Computed values

Task: estimate the B3LYP-D4/C-PCM result for the third TS of the aqueous TaO(OH)2-OTaO(OH)2 + HF reaction (Ta-O bond-breaking pathway, cluster model of Ta2O5) (4 further explicit waters, etchant at 1 mol/L, a path on which the metal first binds the new group; at this point: Ta-O breaks) (remark: the vibrations don't confirm a saddle).
Answer: Ta–O(leaving group) distance 3.120 Å and imaginary frequency magnitude 18 cm⁻¹